Computed values

## β-ZrF4(-111) slab, reaction Zr(CH3)3* + F* → Zr vacancy + ZrF(CH3)3(g) at a top Zr atom (originally bonded to 6 F), 1.80 nm² cell
HSE06-D3(BJ)//r2SCAN+rVV10 results
remark: not checked against measurements
desorption energy of the etch product: 1.81 eV

## superlattice of alternating rutile TiO2 and SnO2 layers in the (001) orientation, 1 and 1 cation planes in turn, stress-free, space group Cmm2, the ideal rutile cell's axes a ≤ b
r2SCAN+rVV10 results
remark: not checked against measurements; the cell is polar, so this may be a frozen ferroelectric's response; undoped rutile TiO2 comes out much too soft
ionic polarization from formal charges: 11.0 μC/cm²

## amorphous Al2O3 film surface with an areal OH density of 7.2/nm², reaction O-H* + SiCl4 → O-SiCl3* + HCl, 1.11 nm² cell
r2SCAN+rVV10 results
remark: one patch of a glass that a learned potential made; other bonds change too; the slab has a lower form
Bader charge of the reacting O atom at the transition state: -1.55 e
Bader charge of the reacting H atom at the transition state: 0.64 e
Bader charge of the reacting Si atom at the transition state: 3.05 e
Bader charge of the reacting Cl atom at the transition state: -0.73 e

## BaPdGe3 (I4mm), r2SCAN structure
HSE06 results
mean Fermi velocity: 9.23 ×10⁵ m/s

## surface reaction CH2NH_ads → CHNH_ads + H_ads on Ti5Si3(0001), Si/Ti termination
harmonic transition-state theory on RPBE//rev-vdW-DF2 results
remark: its magnetic state may differ from rev-vdW-DF2's; the program warned about an electronic state
log10 of the forward rate constant in s⁻¹ (200 °C): 8.6
log10 of the forward rate constant in s⁻¹ (300 °C): 9.4
log10 of the forward rate constant in s⁻¹ (400 °C): 10.0
log10 of the backward rate constant in s⁻¹ (300 °C, per site at unit coverages): -3.5

## gaseous WCl5(OH2), name: aquapentachlorotungsten
ωB97X-D3(BJ) results
Hirshfeld charge on the W atom: 0.48 e
least positive Hirshfeld charge on one Cl atom: -0.20 e
most positive Hirshfeld charge on one Cl atom: -0.09 e
Hirshfeld charge on the aqua ligand: 0.25 e
Hirshfeld spin population on the W atom: 0.75
lowest Hirshfeld spin population on one Cl atom: -0.01

## wurtzite CoO(0001) with 5.7 bridging OH per nm² (a model of cobalt's native oxide), reaction O-H* + hexyne → O-(hexyne·H)* (hexyne = 3-hexyne), 1.40 nm² cell
HSE06-D3(BJ)//r2SCAN+rVV10 results
remark: r2SCAN+rVV10 missed its lab check on barriers; a lower path may exist
activation barrier (from the adsorbed state): 2.30 eV
transition-state energy (relative to the separated reactants): 1.60 eV

## clean (2 × 1) Ge(001) surface, band of the Si-Si stretch of SiH3 bonded to Si (one mode per cell) at the reacting site after the step Si2H6(g) → Si2H5* + H* (at neighbouring atoms of two dimers in one row (bare Ge and bare Ge)), 2.6 nm² cell
r2SCAN+rVV10 results
remark: not checked against measurements; this method's intensities are noisy on Si and Ge, and weak ones by twofold or more; the product may have lower forms
infrared intensity (per cell, field normal to the surface): 1.2 km/mol

## the reaction BH2OH* → BHOH* + H* on Mo(321)
r2SCAN+rVV10//rev-vdW-DF2 results
remark: not checked against measurements
reaction energy (each species adsorbed separately): -0.66 eV

## gas-phase ion-pair formation e⁻ + BHMe2 → BMe2⁺ + H⁻ + e⁻
B2GP-PLYP-D3(BJ)//ωB97X-D3(BJ) results
remark: not checked against measurements
thermochemical threshold energy at 0 K: 9.83 eV

## isolated neutral Ne–Ni diatomic system, lowest electronic state found, head-on collision, by centre-of-mass energy
scalar-relativistic LDA results
remark: not checked against measurements
distance of closest approach (at 1 eV): 1.623 Å
distance of closest approach (at 3 eV): 1.439 Å
distance of closest approach (at 10 eV): 1.239 Å
distance of closest approach (at 30 eV): 1.045 Å
distance of closest approach (at 100 eV): 0.813 Å
distance of closest approach (at 300 eV): 0.596 Å

## HfSiO4 (I41/amd), P on Hf's site
DD-RSH-CAM results
remark: this method missed its lab check
transition level above valence band (+1/-1): 3.85 eV
transition level below conduction band (+1/-1): 5.02 eV
transition level above valence band (-1/-2): 7.44 eV
transition level below conduction band (-1/-2): 1.42 eV
transition level above valence band (-2/-3): 7.71 eV
transition level below conduction band (-2/-3): 1.15 eV

## methylated amorphous SiO2 (a model of SiOCH), with 2.8 Si-CH3 and 1.4 OH per nm², inhibitor layer of (tert-butyl)(dimethylamino)dimethylsilane (bound by SiMe2(tBu)(NMe2) + H* → SiC6H15* + C2H7N), 1.45 nm² cell
HSE06-D3(BJ)//r2SCAN+rVV10 results
remark: r2SCAN+rVV10 missed its lab check on layers' densities and losses; one more molecule would fit; one patch of a glass that a learned potential made; the slab may have a lower form
saturation coverage (until sites run out or further molecules gain over 0.6 eV less than the first): 0.7 molecules per nm²

## clean NiAl (110) facet, tetrakis(dimethylamido)hafnium adsorbed on a full inhibitor layer of aniline (bound by aniline → C6H6N* + ½ H2; 4.3 per nm²), less one molecule per cell,, 0.92 nm² cell
transition-state theory on optB88-vdW//r2SCAN+rVV10 results
remark: not checked against measurements; crowded by its periodic images; with estimated vibrations
Arrhenius activation energy of molecular desorption (250 °C): 0.97 eV
log10 of the rate constant of molecular desorption in s⁻¹ (150 °C): 7.5
log10 of the rate constant of molecular desorption in s⁻¹ (250 °C): 9.7
log10 of the rate constant of molecular desorption in s⁻¹ (350 °C): 11.2

## splitting of CCHC(C)CO* into co-products CCHCC* and CO* on the (10-11) face of ruthenium
RPBE//rev-vdW-DF2 results
remark: not checked against measurements
reaction energy (each species adsorbed separately): -0.61 eV

## Al substituting for N in an orthorhombic Hf0.5Zr0.5O2 capacitor with TiN(111) electrodes and 5.6 additional O atoms per nm², in the electrode's outer plane at interface 1, at a site bonded to 6 Ti, 6.3×10¹³ per cm²
HSE06 results
remark: one site in one model; the defect moves or rebonds away from this site; run without spin; a hybrid's energy for a metal is a doubtful reference; not checked against measurements
formation energy at the electrode's Fermi level (against fcc Al and N2 molecules): 6.71 eV

## [BiCl5(H2O)]²⁻ dianion in the aqueous phase, octahedral, singlet
B3LYP-D4/C-PCM with no outer waters results
shortest bond length from Bi to Cl: 2.655 Å
longest bond length from Bi to Cl: 2.767 Å
bond length from Bi to water: 2.686 Å

## gas-phase dissociative ionization e⁻ + IrCp(CO)(OH2) → IrCp(OH2) + CO⁺ + 2 e⁻
PBE0-D3(BJ)//ωB97X-D3(BJ) results
remark: not checked against measurements; a ground state's spin is unsure
thermochemical threshold energy at 0 K: 17.01 eV

## a-In-Zn-O (cation ratio In:Zn = 1:3), O atom (bonded to 4 Zn; 3.19 Å from the defect) at interstitial H (charge -1; as H on metal; nearest metals Zn at 1.7 Å, Zn at 1.7 Å, Zn at 2.6 Å, Zn at 2.6 Å and Zn at 2.7 Å)
r²SCAN results
remark: not checked against measurements; a learned potential made the glass; usually not the lowest form at this charge; without the cell's charged background, about 0.2 eV higher per unit of positive charge; with the core hole its sign may differ
initial-state O 1s binding-energy shift (relative to its element's mean in the defect-free film): -0.05 eV
initial-state O 1s binding-energy shift (relative to the same atom without the defect): 0.18 eV

## non-crystalline InGaZnO4, O atom (bonded to 3 In and 1 Ga; 3.54 Å from the defect) at interstitial H (charge +1; as a hydroxyl; nearest metals Zn at 2.3 Å, Zn at 2.4 Å, Zn at 2.5 Å, In at 2.5 Å and In at 2.7 Å)
r²SCAN results
remark: not checked against measurements; a learned potential made the glass; without the cell's charged background, about 0.2 eV higher per unit of positive charge; with the core hole its sign may differ
initial-state O 1s binding-energy shift (relative to its element's mean in the defect-free film): -0.14 eV
initial-state O 1s binding-energy shift (relative to the same atom without the defect): -0.01 eV

## Pca2_1 HfO2 (101) slab in vacuum (12 cation layers), polar axis c, 1×2 cell, with 1 × (O²⁻ added on the positive face and O²⁻ taken off on the negative face) per 73 Å² cell
r2SCAN+rVV10 results
remark: not checked against measurements
effective coordination number in cation layer 7 (counted from the polarization's positive face): 6.8
effective coordination number in cation layer 8 (counted from the polarization's positive face): 6.8
effective coordination number in cation layer 9 (counted from the polarization's positive face): 6.8
effective coordination number in cation layer 10 (counted from the polarization's positive face): 6.8
effective coordination number in cation layer 11 (counted from the polarization's positive face): 6.3
effective coordination number in cation layer 12 (counted from the polarization's positive face): 5.0

## TiN (Fm-3m), under a constant hydrostatic pressure of 4 GPa, in tension along [111], other stresses relaxed, stress and strain counted from the hydrostatic state
r²SCAN results
remark: not checked against measurements; approximate; only a few wavevectors were tested
true stress at the first instability (by a soft phonon): 67.1 GPa
engineering tensile strain at the first instability: 16.3 %

## (110) surface of tungsten, initially bare, with 1.2 chlorine atoms added per square nanometer, recoil ejection of Cl from the surface, kick along the outward normal to the Cl atom, which has 3 Cl-W bonds to the surface and is outermost, 0.85 nm² cell at 0 K
r2SCAN molecular dynamics results
remark: this method missed its lab check on differences between elements' cohesive energies
threshold recoil energy: 4.32 eV
ratio of the threshold recoil energy to the frozen-atom removal energy: 1.01

## cubic zinc-blende Al0.67Sc0.33N with Hf substituted on 6.25% of the cation sites and 2.08% of the cation sites left vacant for charge compensation, stress-free, one quasi-random Al28Sc16Hf3N48 cell
r²SCAN results
remark: the same calculation in HSE06 missed its lab check
computed band gap (counting any defect levels): 2.1 eV